DFT results

## Ba4Mn2TaSbO11F [I41md], transition: Néel
HSE06 fit to orders, Monte Carlo results
Néel temperature from HSE06 energy mapping: 77 K

## orthorhombic Mn₆As₂Te₃ [Cmme], couplings: orders-hse06, transition: Néel, kelvin: 300
HSE06 fit to orders, Monte Carlo results
remark: classical, and 792 K with the quantum factor
Néel temperature from HSE06 energy mapping: 562 K

## rhombohedral Cr₂O₃ [R32], transition: Néel
HSE06 fit to orders, Monte Carlo results
Néel temperature from HSE06 energy mapping: 227 K
experiment: Cr2O3 (R-3c): Néel temperature 307 K (approximate)

## monoclinic Cu₂O₅S [C2/c], transition: Néel
HSE06 fit to orders, Monte Carlo results
Néel temperature from HSE06 energy mapping: 38 K

## monoclinic TiFeO₃F [Cc], transition: Néel
HSE06 fit to orders, Monte Carlo results
Néel temperature from HSE06 energy mapping: 246 K

## orthorhombic MnCuTeO₅F [Pna2₁], transition: Néel
HSE06 fit to orders, Monte Carlo results
Néel temperature from HSE06 energy mapping: 44 K

## monoclinic VFe₂O₅ [C2/c], transition: Néel
HSE06 fit to orders, Monte Carlo results
Néel temperature from HSE06 energy mapping: 280 K

## tetragonal TcTiO₄ [I4₁md], transition: Néel
HSE06 fit to orders, Monte Carlo results
Néel temperature from HSE06 energy mapping: 100 K

## monoclinic FeAgF₅ [C2/c]
HSE06 fit to orders, Monte Carlo results
remark: classical, and 601 K with the quantum factor
Néel temperature from HSE06 energy mapping: 310 K

## orthorhombic Cr₂PdRb₂Te₄ [Fmmm], transition: Néel
HSE06 fit to orders, Monte Carlo results
Néel temperature from HSE06 energy mapping: 74 K

## orthorhombic perovskite MnCaO₃, transition: Néel
HSE06 fit to orders, Monte Carlo results
Néel temperature from HSE06 energy mapping: 66 K
experiment: Néel temperature 123 K (perovskite)

## CuNiO2 [C2/m]
HSE06 fit to orders, Monte Carlo results
remark: classical, and 511 K with the quantum factor
Néel temperature from HSE06 energy mapping: 206 K

## BiNbReO6 [Pc], transition: Néel
HSE06 fit to orders, Monte Carlo results
Néel temperature from HSE06 energy mapping: 210 K

## monoclinic Mn₂CuO₄ [P2₁/c], transition: Néel
HSE06 fit to orders, Monte Carlo results
Néel temperature from HSE06 energy mapping: 93 K

## orthorhombic CuO [Pbcm], transition: Néel
HSE06 fit to orders, Monte Carlo results
remark: from a model that lacks a coupling along its rows
Néel temperature from HSE06 energy mapping: 86 K
experiment: CuO (tenorite, C2/c): Néel temperature 230 K (onset of incommensurate spiral order; collinear commensurate below 213 K)

## Cr2Si5O12 [C2], transition: Néel
HSE06 fit to orders, Monte Carlo results
Néel temperature from HSE06 energy mapping: 169 K